First-principles data

According to PBEsol, WHfCSi (R3m) has a ΔE_f of -0.37 eV/atom. At the vdW-DF-cx level, Zn2AuCaGe (I4mm) shows a ΔE_f of -0.47 eV/atom.